Computed values

Q: What does DFT (r2SCAN) give for the (001) face of SrLa2Fe6Si6 (I4/mmm)?
A: The surface energy σ is 1.02 J/m2.

Q: What does DFT (r2SCAN) give for the (40-3) face of Fe8Co2Si (C2/m)?
A: The surface energy σ is 2.45 J/m2.

Task: estimate the r2SCAN, harmonic result for V20RuSi4C7 (Cmm2).
Answer: r2SCAN frequency of the lowest optical mode at Γ (negative values denote imaginary frequencies) -119 cm-1, highest optical phonon frequency at the Gamma point calculated with r2SCAN without LO/TO splitting 639 cm-1, lowest r2SCAN vibrational frequency among modes that double the unit cell (negative for an imaginary mode) -136 cm-1, largest imaginary phonon frequency (r2SCAN, given as negative, 0 if none) -136 cm-1 and max. phonon freq. (r2SCAN) 646 cm-1

Q: What does DFT (r2SCAN) give for Sr24Hf3WO32 (P4/mmm) (remark: the magnetic order is undecided)?
A: The maximum magnetic moment on an individual atom is 0.88 μB, the magnetization is 0.02 T and the energy change from FM to the most stable non-FM ordering is 0.0 meV per magnetic atom.

Q: What does DFT (r2SCAN) give for SrGeSe2 (Pmc21)?
A: The ΔHf is -1.28 eV atom⁻¹.

Task: estimate the DFT (r2SCAN) result for Pr2ZnAl (P4/mmm).
Answer: ΔHf -0.35 eV atom⁻¹

Q: What does DFT (r2SCAN) give for antiperovskite Fe3RhN?
A: The V/N is 11.3 Å^3/atom.

Q: What does spin-polarised G₀W₀@r2SCAN (with r2SCAN+U's spin-orbit coupling added) give for MgV2O5 (Cmcm) (start: r²SCAN)?
A: The G0W0 quasiparticle band gap including spin-orbit coupling (r2SCAN starting point) is 3.51 eV, the energy separation between spin-up and spin-down conduction band minima from single-shot GW on r2SCAN with SOC is 0.00 eV and the E(lowest empty d) − E_CBM (G₀W₀/r²SCAN + SOC) is 0.00 eV.

Q: What does DFT (r2SCAN) give for the (041) surface of Hf4O (Cmce) (remark: on (041), with the saddle 3.67 eV below the gas)?
A: The r²SCAN barrier height Eb for dissociative chemisorption of gaseous N2 is 0.00 eV.

Q: What does the study of doping limits (r2SCAN+rVV10, against HSE06's band edges) give for RhSbSe (P213)?
A: The upper limit of the Fermi level under n-type doping, measured down from the CBM is -0.74 eV, the Fermi-level limit for hole doping, measured upward from the top of the valence band is -0.19 eV and the max(n-type doping limit below CBM, p-type doping limit above VBM) is -0.19 eV.

Q: What does DFT (r2SCAN) give for ScRuAl (I4mm)?
A: The shear modulus G is 79 GPa and the Young's modulus is 199 GPa.

Q: What does r2SCAN+rVV10 give for Ba(ClO3)2·H2O (C2/c)?
A: The shear modulus G is 17 GPa and the Young's modulus is 44 GPa.